DFT results

compound & case & method & result \\
\hline
gaseous POCl2⁺ & singlet, cation of: dichlorooxophosphorus & ωB97X-D3(BJ) & P-O distance 1.433 Å; P-Cl distance (center to ligand) 1.905 Å; Cl-P-Cl angle 112 degrees; Cl-P-O angle 124 degrees \\
third transition state in the aqueous cleavage of the P-O bond of PO(OH)2-OPO(OH)2 (a cluster model of phosphosilicate glass) by HF2⁻ & 3 further explicit waters, etchant at 1 mol/L, associative path; at this point: P-O breaks and 3 H transfers & B3LYP-D4/C-PCM & P-O distance (bond to the leaving group) 1.835 Å; magnitude of the imaginary frequency 314 cm-1 \\
gaseous P(O)H & name: hydridooxophosphorus & ωB97X-D3(BJ) & P-O distance 1.477 Å; P-H distance 1.460 Å; H-P-O angle 104 degrees \\
second transition state in the aqueous cleavage of the P-O bond of PO(OH)2-OPO(OH)2 (a cluster model of phosphosilicate glass) by HF with H3O⁺ & 3 further explicit waters, etchant at 1 mol/L, its parts already together, associative path; at this point: H transfer & B3LYP-D4/C-PCM & P-O distance (bond to the leaving group) 1.778 Å; magnitude of the imaginary frequency 561 cm-1 \\
gaseous PO2I & name: iododioxophosphorus & ωB97X-D3(BJ) & P-O distance (center to ligand) 1.451 Å; P-I distance 2.344 Å; I-P-O angle 113 degrees; O-P-O angle 134 degrees \\
gaseous PO⁻ & triplet, anion of: phosphorus monoxide & ωB97X-D3(BJ) & P-O distance 1.537 Å \\
gaseous POBr3 & name: tribromooxophosphorus & ωB97X-D3(BJ) & P-O distance 1.454 Å; P-Br distance (center to ligand) 2.164 Å; Br-P-Br angle 104 degrees; Br-P-O angle 115 degrees \\
the first intermediate in the aqueous cleavage of the P-O bond of PO(OH)2-OPO(OH)2 (a cluster model of phosphosilicate glass) by HF with H3O⁺ & 3 further explicit waters, etchant at 1 mol/L, its parts already together, associative path; at this point: adduct & B3LYP-D4/C-PCM & P-O distance (bond to the leaving group) 1.755 Å; P-F distance (new bond) 1.722 Å; angle between the new bond and the bond to the leaving group 171 degrees \\